Simulation summary

Task: estimate the OFR2 result for Mg<sub>4</sub>Cu<sub>2</sub>SnGe [P-6m2, #187].
Answer: formation energy per atom -0.01 eV per atom

Q: What does LAK give for Fe<sub>2</sub>Zn<sub>2</sub>Ge [P-3m1, #164] (remark: doubtful: it includes the strain energy of another functional's geometry)?
A: The formation energy per atom is 0.17 eV per atom.

Task: estimate the r2SCAN result for Na2Li2SSe [P4mm].
Answer: formation energy per atom -1.39 eV per atom

Task: estimate the BLYP result for Bi<sub>2</sub>O<sub>3</sub> (bismuth trioxide) [R-3c, #167] (remark: doubtful: it includes the strain energy of another functional's geometry).
Answer: formation energy per atom -1.11 eV per atom
Measurements on Bi2O3 (P21/c) find a formation enthalpy of -577 kJ/mol, or -1.196 eV/atom (298 K).

Task: estimate the MS-PBEl result for Cd4Bi6O13 [Amm2] (remark: doubtful: it includes the strain energy of another functional's geometry).
Answer: formation energy per atom -0.98 eV per atom

Task: estimate the PET-OMat-S (machine-learned potential) result for NbV<sub>3</sub>Ni<sub>2</sub> [Fmm2, #42].
Answer: formation energy per atom -0.06 eV per atom

Task: estimate the RPA@r2SCAN result for NiCr [Pmma, #51] (remark: doubtful: it includes the strain energy of another functional's geometry).
Answer: formation energy per atom 0.06 eV per atom

Task: estimate the r2SCAN+D3(BJ) result for In<sub>5</sub>GaSe<sub>3</sub>S<sub>3</sub> [P3m1, #156].
Answer: formation energy per atom -0.70 eV per atom